DFT results

Crystal; System; Functional; Wiberg bond index (WBI) between Cu and the hydroxo ligand
[Cu(OH)₂]⁻(aq); linear coordination, spin singlet; ωB97M-V/SMD//B3LYP-D4 with no outer waters; 0.29